InPd₆Sb in #139 by HSE06 hybrid DFT → calculated band gap 0.00 eV
V4Rh5, (100) film, about 8 Å thick ({110} on the underlying cubic axes), with Ru for the outermost Rh by DFT (PBEsol) → calculated band gap 0.00 eV
AgMg₆Ni₂ in #12 by DFT (PBEsol) → calculated band gap 0.00 eV
As₂F₂OSr₂Ti₂ in #139, (100) facet, slab thickness = 6.0 Å by HSE06 hybrid DFT → calculated band gap 0.00 eV
MgRh₂Zn₂ in #127, (100) facet, slab thickness = 3.4 Å by HSE06 hybrid DFT → calculated band gap 0.00 eV
Al₅Ni₂TaTi₂ in #127, (100) facet, slab thickness = 17.2 Å by DFT (PBEsol) → calculated band gap 0.00 eV
Ba₂Sr₇, (101̄1)-oriented slab, roughly 10 Å in thickness, a {811} face of the cubic parent, outermost strontium substituted with europium by HSE06 hybrid DFT → calculated band gap 0.00 eV
AgInLaMg in #216 by HSE06 hybrid DFT → calculated band gap 0.00 eV